Hf$_4$O$_5$ [I4/m]
functional: PBEsol
ΔH$_f$: -2.74 eV atom⁻¹

ordered In$_{0.8}$Ga$_{0.2}$P$_{0.2}$As$_{0.8}$ [Cm], antimony dopant on an arsenic site (site 4 of 4), x_Sb = 8.33%
functional: PBEsol+D3(BJ)
remark: doubtful: the k-points may have missed a band edge, or a crossing of bands
calculated energy gap between occupied and unoccupied states: 0.058 eV

Pb$_4$MgS$_4$Se [C2/m]
functional: PBEsol
frequency of the lowest Γ-point optical mode (negative values denote imaginary frequencies): 43.10 cm^-1

(1 1 0)-oriented Al$_5$PtIr$_4$ surface [P4/mmm], 6.2 Å thin film
functional: r²SCAN
average nearest-neighbor distance: 2.576 Å
slab thickness d between the centres of the outermost atoms: 4.359 Å
minimum interatomic distance: 2.539 Å

(1 1 0)-oriented HfIn$_2$Cl$_2$Br$_4$ surface [C2/m], 11.7 Å thin film
functional: PBEsol
E$_{surf}$: 0.02 J m-2

(1 0 0)-oriented high-pressure UO$_3$ surface, 5.2 Å thin film
functional: MACE-MPA-0 (machine-learned potential)
E$_{surf}$: 0.35 J m-2

(1 0 1)-oriented Pb$_2$Lu surface [I4/mmm], 10.9 Å thin film
functional: r2SCAN+rVV10+SOC
remark: doubtful
DOS within ~0.2 eV of E$_F$: 0.833 states/eV per atom

Y$_2$MgGeO$_6$ [R$\bar{3}$], neutral germanium-site vacancy, 40-atom cell, chemical potentials of the pure elements
functional: LDA
remark: doubtful: it includes the strain energy of another functional's geometry
defect formation energy: 11.23 eV

α-cristobalite SiO2 [P41212], (001) surface, 12.3 Å film
functional: SCAN
conduction band minimum below the vacuum level: 4.06 eV
expt.: SiO2 (amorphous): electron affinity 0.9 eV (298 K)

NiPtPd$_4$Ge$_3$ [P1], neutral germanium-site vacancy (site 1 of 3), 27 atoms/cell
functional: r²SCAN
DOS within ~0.4 eV of E$_F$: 0.384 states/eV per atom

NbScMg$_2$O$_6$ [R3], ruthenium dopant on a niobium site, on 1 of 4 sublattice sites
functional: TM
cell spin magnetic moment: 3 μB
maximum spin magnetic moment on a single atom: 1.985 μB

WC-type MoC, boron dopant on a carbon site, on 1 of 18 sublattice sites
functional: MS-PBEl
DOS within ~0.4 eV of E$_F$: 0.258 states/eV per atom